Computed values

| Crystal | Space group | Case | Method | Remark | Result |
|---|---|---|---|---|---|
| LaRuCoB2 | I-4m2 | neutral B-on-Ru antisite, 25-atom cell | r²SCAN | - | DOS within ~0.4 eV of EF 0.485 states/eV per atom |
| La2Pd3IrSn4 | C222 | Ni substituting for Pd (4-fold site), 1 in 9 | GGA-PBEsol | - | substitution energy E_sub 0.7 eV |
| tetragonal W₄Ag | I4/m, tetragonal | Cu substitutional on Ag, 1 in 5 | DFT-LDA | doubtful: it includes the strain energy of another functional's geometry | substitution energy E_sub -0.5 eV |
| rhombohedral Ca₅Y₃S₈ | R3̄m, rhombohedral | Pb substitutional on Ca (site 1 of 3), 1 in 10 | GGA-PBEsol | - | DOS within ~0.4 eV of EF 0.268 states/eV per atom |
| CsNaTe | P4/nmm | (100) surface, 10.5 Å film | HSE | - | theoretical Eg (direct) 2.590 eV |
| monoclinic IrPdSi₂(110) surface | P2₁/m, monoclinic | 8.8 Å film | optB86b-vdW | - | theoretical band gap Eg 0.0 eV |
| trigonal Zr₃S₃Se₂Te | P3m1, trigonal | Ta substitutional on Zr (next to 6 S), 1 in 12 | r²SCAN+rVV10 | - | substitution energy E_sub 2.6 eV |
| tetragonal Hf₃TiC₂N₂ | P4/mmm, tetragonal | - | r²SCAN | - | DOS within ~0.4 eV of EF 0.274 states/eV per atom |
| rhombohedral GaAlAsSb(112̄0) surface | R3m, rhombohedral | 6.3 Å film | HSE | - | theoretical band gap Eg 0.7 eV |
| Zr3Ti4As4 | Immm | Ge substituting for As (8-fold site), 25% Ge | BEEF-vdW | - | DOS within ~0.4 eV of EF 0.763 states/eV per atom |
| tetragonal BaMgIn₃ | I4̄m2, tetragonal | - | MS0 | - | DOS within ~0.4 eV of EF 0.319 states/eV per atom |
| Na2ThF6 | P-31m | neutral F vacancy, 27-atom cell, from the pure elements | r²SCAN | - | energy of formation 6.7 eV |
| hexagonal TiNbCN | P6̄m2, hexagonal | P substitutional on C (next to 5 Nb), 16.7% P | mTASK | - | DOS within ~0.4 eV of EF 0.420 states/eV per atom |
| orthorhombic SnGeSSe(100) surface | Pmmn, orthorhombic | 4.0 Å film | r²SCAN | - | electron affinity χ 3.7 eV |
| orthorhombic HfZr₉Ga₆O₂ | Amm2, orthorhombic | close pair | PET-MAD-S 1.6 (machine-learned potential) | - | pair interaction energy E_int (negative values indicate attraction) 0.002 eV |
| rhombohedral Ni₂AuSn₄ | R3̄m, rhombohedral | Li substitutional on Au, 1 in 4 | r²SCAN | - | substitution energy E_sub 0.0 eV |
| orthorhombic Cr₃Au₅ | Cmmm, orthorhombic | - | GGA-PBEsol | not the ground state; doubtful: it relaxed to a cell whose proportions differ from the given one's by over 8% | νH 0.384; polycrystalline P-wave velocity 3.563 km/s; shear sound speed (polycrystalline) 1.546 km/s; elastic Debye temperature θD 204.8 K |
| tetragonal Li₂HgSiSe₄ | I4̄2m, tetragonal | neutral Li-site vacancy, 32-atom cell | DFT-LDA | - | theoretical width of the largest electronic gap close to EF 1.009 eV; theoretical HOMO-LUMO energy gap ΔEHL 0.000 eV |
| orthorhombic zirconium molybdate (ZrMo₂O₈) | Pmn2₁, orthorhombic | - | DD-r²SCANH | - | theoretical band gap Eg 5.8 eV |
| cubic NbGe(001) surface | P2₁3, cubic | 7.6 Å film | r²SCAN | - | DOS within ~0.2 eV of EF 0.566 states/eV per atom |
| monoclinic Zn₇Al | C2/m, monoclinic | neutral Al-site vacancy, 32-atom cell | GGA-PBEsol | - | DOS within ~0.4 eV of EF 0.316 states/eV per atom |
| trigonal Nb₄W₃Mo₂ | P3̄m1, trigonal | - | GGA-PBEsol | without LO-TO splitting | highest Γ-point phonon frequency 250 cm-1 |
| Al2CS | I-42d | (110) surface, 8.9 Å film | r²SCAN | - | ionization potential (IP) 5.2 eV |
| B2 LaIn | - | neutral La-site vacancy, 32-atom cell, In-rich | vdW-DF-cx | doubtful: it includes the strain energy of another functional's geometry | energy of formation 1.2 eV |
| rhombohedral Pt₂Cu₃Al₂(112̄0) surface | R3m, rhombohedral | 5.5 Å film | GGA-PBEsol | - | theoretical band gap Eg 0.0 eV |
| PtSe2Br2 | - | sheet | HSE | - | ionization potential (IP) 6.5 eV |
| tetragonal YCd₇Se₈ | P4/mmm, tetragonal | far pair | HSE | doubtful: it includes the strain energy of another functional's geometry | pair interaction energy E_int (negative values indicate attraction) 0.815 eV |
| monoclinic Hf₂Se₃Te | C2/m, monoclinic | neutral O at an interstitial site, 24-atom cell | HISS | - | DOS within ~0.4 eV of EF 0.006 states/eV per atom |
| tetragonal Sc₃Cu₂Al(101) surface | P4/mmm, tetragonal | 9.2 Å film | r²SCAN | - | DOS within ~0.2 eV of EF 1.021 states/eV per atom |
| Ca3Ru4Ga4 | I-43m | - | optB88-vdW | - | DOS within ~0.4 eV of EF 0.597 states/eV per atom |
| Cu3Au-type Ni₃Sn | - | Ru substitutional on Sn, 1 in 8 | r²SCAN | - | substitution energy E_sub 1.5 eV |
| Au6Ag5Ge | Immm | - | GGA-PBEsol | - | lowest Γ-point phonon frequency excluding acoustic modes (imaginary reported as negative) 44.77 cm-1 |